Calculated properties

formula; system; functional; remark; Arrhenius activation energy of desorption of the gaseous product (250 °C) [eV]; log10 of the rate constant of desorption of the gaseous product in s⁻¹ (250 °C)
methylated a-SiO₂ slab modeling SiOCH, bearing 2.8 Si-CH₃ groups and 1.4 OH groups per nm²; reaction O-H* + EtI → O-C2H5* + HI (EtI = iodoethane), lateral cell area 1.45 nm², under 10 Pa of gas; transition-state theory on HSE06-D3(BJ)//r2SCAN+rVV10; "not checked against measurements; one patch of a glass that a learned potential made; the slab may have a lower form"; 0.27; 12.6
OH-terminated amorphous HfO₂ (6.7 OH nm⁻²); reaction OH* + nPrCOOH → C4H7O2* + H2O (nPrCOOH = butanoic acid), lateral cell area 1.19 nm², under 10 Pa of gas; transition-state theory on ωB97M-V//r2SCAN+rVV10; "not checked against measurements; an upper limit; one patch of a glass that a learned potential made; other bonds change too; with estimated vibrations"; 0.98; 6.9
amorphous Si₃N₄ functionalized with fluorine at 4.3 atoms/nm² and NH at 4.3 groups/nm²; reaction N-H* + SiMe3(NMe2) → N-SiMe3* + HNMe2 (SiMe3(NMe2) = (dimethylamino)trimethylsilane), lateral cell area 1.16 nm², under 10 Pa of gas; transition-state theory on ωB97M-V//r2SCAN+rVV10; "not checked against measurements; its edge-sharing tetrahedra may be unusually reactive; one patch of a glass that a learned potential made; the slab has a lower form"; 0.38; 12.3
bare tungsten(110); "reaction [C2H5S]* + HfCl4 → Cl* + [C2H5S]HfCl3 at a full inhibitor layer of diethyl disulfide (bound by Et2S2 → 2 C2H5S*; 2.7 per nm²), lateral cell area 1.48 nm², under 10 Pa of gas"; transition-state theory on rev-vdW-DF2//r2SCAN+rVV10; "not checked against measurements; with estimated vibrations"; 1.13; 8.7